Within r2SCAN+rVV10, Y6BiSb3Te2 [C2/m] is found to have an electronic density of states at the Fermi level N(EF) of 0.32 per eV per atom.
Within r2SCAN, Y13Co2 [P-1] is found to have an average Bader charge of Y of 0.53 e and an average Bader charge of Co of -3.08 e.